Simulation summary

Ba2CoF6 (Cmce) was studied in r2SCAN (remark: with most of the surface rearranged), where its weighted surface energy of the Wulff shape equals 0.506 J/m2, its relative area of the most exposed facet family in the Wulff construction equals 80 %, its flatness of the equilibrium crystal habit equals 1.02, its Wulff shape elongation equals 1.01, its sphericity of the equilibrium crystal shape equals 0.90 and its formation energy of a 5 nm nanoparticle equals -3.483 eV per atom. Within r2SCAN, beta-zirconium monosilicide (Cmcm) is found to have a weighted surface energy of the Wulff shape of 1.726 J/m2, a relative area of the most exposed facet family in the Wulff construction of 72 %, a flatness of the equilibrium crystal habit of 1.01, a Wulff shape elongation of 1.22, a sphericity of the equilibrium crystal shape of 0.89 and a formation energy of a 5 nm nanoparticle of -0.724 eV per atom. Within r2SCAN, α-BaZr(PO4)2 is found to have a weighted surface energy of the Wulff shape of 0.72 J/m2, a relative area of the most exposed facet family in the Wulff construction of 52 %, a flatness of the equilibrium crystal habit of 1.44, a Wulff shape elongation of 1.01, a sphericity of the equilibrium crystal shape of 0.86 and a formation energy of a 5 nm nanoparticle of -2.991 eV per atom. monoclinic NaGaP (C2/m) was studied in r2SCAN+rVV10, where its weighted surface energy of the Wulff shape equals 0.40 J/m2, its relative area of the most exposed facet family in the Wulff construction equals 48 %, its flatness of the equilibrium crystal habit equals 2.021, its Wulff shape elongation equals 1.14, its sphericity of the equilibrium crystal shape equals 0.79 and its formation energy of a 5 nm nanoparticle equals -0.354 eV per atom. orthorhombic Ni2Pd (Immm) was studied in r2SCAN, where its weighted surface energy of the Wulff shape equals 1.812 J/m2, its flatness of the equilibrium crystal habit equals 1, its Wulff shape elongation equals 1.04, its sphericity of the equilibrium crystal shape equals 0.93 and its formation energy of a 5 nm nanoparticle equals 0.223 eV per atom. Within r2SCAN, orthorhombic VNiB (Pnma) is found to have a weighted surface energy of the Wulff shape of 3.257 J/m2, a relative area of the most exposed facet family in the Wulff construction of 34 %, a flatness of the equilibrium crystal habit of 1, a Wulff shape elongation of 1.04, a sphericity of the equilibrium crystal shape of 0.95 and a formation energy of a 5 nm nanoparticle of -0.340 eV per atom. orthorhombic ScSbO4 (Cmmm) (face: (3 1 1)) was studied in r2SCAN+rVV10, where its weighted surface energy of the Wulff shape equals 1.48 J/m2, its relative area of the most exposed facet family in the Wulff construction equals 39 %, its flatness of the equilibrium crystal habit equals 1.53, its Wulff shape elongation equals 1.28, its sphericity of the equilibrium crystal shape equals 0.869 and its formation energy of a 5 nm nanoparticle equals -2.470 eV per atom. hexagonal LuCo3NiB (P6/mmm) was studied in r2SCAN+rVV10, where its weighted surface energy of the Wulff shape equals 2.54 J/m2, its relative area of the most exposed facet family in the Wulff construction equals 35 %, its flatness of the equilibrium crystal habit equals 1, its Wulff shape elongation equals 1.03, its sphericity of the equilibrium crystal shape equals 0.97 and its formation energy of a 5 nm nanoparticle equals -0.033 eV per atom. hexagonal Zr2ZnN (P6_3/mmc) was studied in r2SCAN (remark: with most of the surface rearranged), where its weighted surface energy of the Wulff shape equals 1.61 J/m2, its relative area of the most exposed facet family in the Wulff construction equals 33.4 %, its flatness of the equilibrium crystal habit equals 1, its Wulff shape elongation equals 1.25, its sphericity of the equilibrium crystal shape equals 0.94 and its formation energy of a 5 nm nanoparticle equals -0.855 eV per atom. Within r2SCAN, hexagonal YV6Ge6 (P6/mmm) is found to have a weighted surface energy of the Wulff shape of 1.96 J/m2, a flatness of the equilibrium crystal habit of 1, a Wulff shape elongation of 1.02, a sphericity of the equilibrium crystal shape of 0.95 and a formation energy of a 5 nm nanoparticle of -0.235 eV per atom. Within r2SCAN, PbAu2F8 (I-4) is found to have a weighted surface energy of the Wulff shape of 0.278 J/m2, a relative area of the most exposed facet family in the Wulff construction of 39 %, a flatness of the equilibrium crystal habit of 1.06, a Wulff shape elongation of 1, a sphericity of the equilibrium crystal shape of 0.93 and a formation energy of a 5 nm nanoparticle of -1.590 eV per atom. ScHfSb (I4/mmm) was studied in r2SCAN+rVV10, where its weighted surface energy of the Wulff shape equals 1.39 J/m2, its relative area of the most exposed facet family in the Wulff construction equals 38 %, its flatness of the equilibrium crystal habit equals 1.34, its Wulff shape elongation equals 1, its sphericity of the equilibrium crystal shape equals 0.92 and its formation energy of a 5 nm nanoparticle equals -0.504 eV per atom. orthorhombic MgBe2Te3 (Cmc2_1) was studied in r2SCAN+rVV10, where its weighted surface energy of the Wulff shape equals 0.524 J/m2, its relative area of the most exposed facet family in the Wulff construction equals 25 %, its flatness of the equilibrium crystal habit equals 1.04 and its formation energy of a 5 nm nanoparticle equals -0.506 eV per atom. Within r2SCAN+rVV10, tetragonal Sc4HfN4 (I4/m) is found to have a weighted surface energy of the Wulff shape of 1.74 J/m2, a relative area of the most exposed facet family in the Wulff construction of 61.7 %, a flatness of the equilibrium crystal habit of 1.08, a Wulff shape elongation of 1, a sphericity of the equilibrium crystal shape of 0.84 and a formation energy of a 5 nm nanoparticle of -1.765 eV per atom. monoclinic Zr2V2FeCo (P2_1/m) was studied in r2SCAN, where its weighted surface energy of the Wulff shape equals 2.223 J/m2, its flatness of the equilibrium crystal habit equals 1.02, its Wulff shape elongation equals 1.01, its sphericity of the equilibrium crystal shape equals 0.96 and its formation energy of a 5 nm nanoparticle equals 0.146 eV per atom. Zr4Ta2C5 (P-3m1) was studied in r2SCAN, where its weighted surface energy of the Wulff shape equals 1.81 J/m2, its relative area of the most exposed facet family in the Wulff construction equals 71.5 %, its flatness of the equilibrium crystal habit equals 1.02, its Wulff shape elongation equals 1, its sphericity of the equilibrium crystal shape equals 0.84 and its formation energy of a 5 nm nanoparticle equals -0.627 eV per atom. Sc5SiTe5 (C2/m) was studied in PBEsol, where its weighted surface energy of the Wulff shape equals 0.52 J/m2, its relative area of the most exposed facet family in the Wulff construction equals 38 %, its flatness of the equilibrium crystal habit equals 1.111, its Wulff shape elongation equals 1.15, its sphericity of the equilibrium crystal shape equals 0.83 and its formation energy of a 5 nm nanoparticle equals -1.040 eV per atom. Within r2SCAN+rVV10, orthorhombic Y2Zn3 (Immm) is found to have a weighted surface energy of the Wulff shape of 1.32 J/m2, a relative area of the most exposed facet family in the Wulff construction of 30 %, a flatness of the equilibrium crystal habit of 1.044, a Wulff shape elongation of 1.07, a sphericity of the equilibrium crystal shape of 0.96 and a formation energy of a 5 nm nanoparticle of -0.134 eV per atom. orthorhombic lanthanum indate was studied in PBEsol, where its weighted surface energy of the Wulff shape equals 1.08 J/m2, its relative area of the most exposed facet family in the Wulff construction equals 60 %, its flatness of the equilibrium crystal habit equals 1.01, its Wulff shape elongation equals 1.04, its sphericity of the equilibrium crystal shape equals 0.93 and its formation energy of a 5 nm nanoparticle equals -2.449 eV per atom. orthorhombic LaNiGa2 (Cmmm) was studied in r2SCAN, where its weighted surface energy of the Wulff shape equals 1.207 J/m2, its flatness of the equilibrium crystal habit equals 1.04, its Wulff shape elongation equals 1.12, its sphericity of the equilibrium crystal shape equals 0.94 and its formation energy of a 5 nm nanoparticle equals -0.482 eV per atom. Within PBEsol, monoclinic Sr2Ag3In (Cm) is found to have a weighted surface energy of the Wulff shape of 0.667 J/m2, a relative area of the most exposed facet family in the Wulff construction of 20 %, a flatness of the equilibrium crystal habit of 1.12, a Wulff shape elongation of 1.15, a sphericity of the equilibrium crystal shape of 0.93 and a formation energy of a 5 nm nanoparticle of -0.180 eV per atom. orthorhombic MnNi4 (Cmmm) (face: (1 5 1)) was studied in r2SCAN+rVV10, where its weighted surface energy of the Wulff shape equals 2.67 J/m2, its flatness of the equilibrium crystal habit equals 1.005, its Wulff shape elongation equals 1.01, its sphericity of the equilibrium crystal shape equals 0.95 and its formation energy of a 5 nm nanoparticle equals 0.068 eV per atom. Within r2SCAN+rVV10, cadmium telluride (CdTe) (face: (2 1 0)) is found to have a weighted surface energy of the Wulff shape of 0.38 J/m2, a relative area of the most exposed facet family in the Wulff construction of 93 %, a flatness of the equilibrium crystal habit of 1, a Wulff shape elongation of 1, a sphericity of the equilibrium crystal shape of 0.922 and a formation energy of a 5 nm nanoparticle of -0.410 eV per atom. Within r2SCAN, orthorhombic ZrMoAl (Cmcm) is found to have a weighted surface energy of the Wulff shape of 2.11 J/m2, a relative area of the most exposed facet family in the Wulff construction of 26 %, a flatness of the equilibrium crystal habit of 1.094, a Wulff shape elongation of 1.04, a sphericity of the equilibrium crystal shape of 0.96 and a formation energy of a 5 nm nanoparticle of -0.072 eV per atom. Within r2SCAN+rVV10, orthorhombic Dy3Au4Zn2 (Pnma) is found to have a weighted surface energy of the Wulff shape of 1.43 J/m2, a relative area of the most exposed facet family in the Wulff construction of 29 %, a flatness of the equilibrium crystal habit of 1.199, a Wulff shape elongation of 1.02, a sphericity of the equilibrium crystal shape of 0.96 and a formation energy of a 5 nm nanoparticle of -0.576 eV per atom. orthorhombic Ti4MoCo (Cmmm) was studied in PBEsol, where its weighted surface energy of the Wulff shape equals 2.139 J/m2, its flatness of the equilibrium crystal habit equals 1.15, its Wulff shape elongation equals 1.02, its sphericity of the equilibrium crystal shape equals 0.95 and its formation energy of a 5 nm nanoparticle equals 0.086 eV per atom. Within r2SCAN+rVV10, orthorhombic Ca5Al2Bi6 (Pbam) (face: (0 1 0)) is found to have a weighted surface energy of the Wulff shape of 0.63 J/m2, a relative area of the most exposed facet family in the Wulff construction of 36 %, a flatness of the equilibrium crystal habit of 1.336, a Wulff shape elongation of 1.13, a sphericity of the equilibrium crystal shape of 0.92 and a formation energy of a 5 nm nanoparticle of -0.602 eV per atom. Within r2SCAN, orthorhombic ScRuAl (Cmcm) is found to have a weighted surface energy of the Wulff shape of 1.83 J/m2, a relative area of the most exposed facet family in the Wulff construction of 19 %, a flatness of the equilibrium crystal habit of 1.037, a Wulff shape elongation of 1.08, a sphericity of the equilibrium crystal shape of 0.97 and a formation energy of a 5 nm nanoparticle of -0.409 eV per atom. Hf4AlSi (P4/mcc) was studied in r2SCAN, where its weighted surface energy of the Wulff shape equals 2.13 J/m2, its flatness of the equilibrium crystal habit equals 1.034, its Wulff shape elongation equals 1, its sphericity of the equilibrium crystal shape equals 0.97 and its formation energy of a 5 nm nanoparticle equals -0.229 eV per atom. rhombohedral CdGaSbTe (R3m) was studied in PBEsol, where its weighted surface energy of the Wulff shape equals 0.378 J/m2, its relative area of the most exposed facet family in the Wulff construction equals 50 %, its flatness of the equilibrium crystal habit equals 1, its Wulff shape elongation equals 1.03, its sphericity of the equilibrium crystal shape equals 0.91 and its formation energy of a 5 nm nanoparticle equals -0.123 eV per atom. Within r2SCAN+rVV10, cubic Sc3GaO (Pm-3m) is found to have a weighted surface energy of the Wulff shape of 1.524 J/m2, a relative area of the most exposed facet family in the Wulff construction of 47 %, a flatness of the equilibrium crystal habit of 1, a Wulff shape elongation of 1, a sphericity of the equilibrium crystal shape of 0.95 and a formation energy of a 5 nm nanoparticle of -1.480 eV per atom. Within PBEsol, Ta5Ga3 (I4/mcm) is found to have a weighted surface energy of the Wulff shape of 2.56 J/m2, a relative area of the most exposed facet family in the Wulff construction of 32 %, a flatness of the equilibrium crystal habit of 1.06, a Wulff shape elongation of 1, a sphericity of the equilibrium crystal shape of 0.98 and a formation energy of a 5 nm nanoparticle of 0.021 eV per atom.